Simulation summary

Crystal	Case	Theory	Remark	Result
beta-Si3N4	H at an interstitial site (H(i)), overall spin moment 0 μB when the defect charge is +1, 1 μB when it is 0, metastable arrangement when it is 0	HSE06	one charge is never the lowest (negative U); from an extrapolated curve; such barriers missed their lab check, and real ones can be far lower	classical electron capture barrier at charge +1 from the configuration coordinate diagram 0.12 eV; Marcus barrier for electron capture in charge state +1 0.17 eV; Marcus hole-capture barrier, q = 0 2.33 eV
gas-phase oxidative addition MoCp(CO)(NO) + NH3 → MoH(NH2)Cp(CO)(NO)	-	ωB97M-V//ωB97X-D3(BJ) (ωB97X-V for some structures)	this method missed its lab check on transition metals' reaction enthalpies	ΔH_r(T = 298 K) -46.1 kJ/mol; ΔG_rxn (100 °C, 1 bar) 11.6 kJ/mol; ΔG_rxn (200 °C, 1 bar) 26.9 kJ/mol; ΔG_rxn (300 °C, 1 bar) 42.1 kJ/mol; ΔG_rxn (400 °C, 1 bar) 57.0 kJ/mol
orthorhombic GeSe	substitutional B impurity at the Ge site (B(Ge))	HSE06	not checked against measurements	transition level (-1/+1) above E_v 0.94 eV; transition level (-1/+1) below E_c 0.42 eV
amorphous InGaZnO4	In atom (bonded to 6 O; 3.74 Å from the defect) at an O vacancy (charge +2; the missing O was bonded to 1 In, 1 Ga and 2 Zn; nearest metals Zn at 2.2 Å, Zn at 2.4 Å, In at 2.4 Å, Ga at 3.0 Å and In at 3.6 Å)	LAK on r2SCAN geometries	such values missed their lab check, which had only other elements; a learned potential made the glass; includes a lasting rearrangement of the glass; the sign means little, as η is near 1	¹¹⁵In nuclear quadrupole coupling constant (C_Q) 155 MHz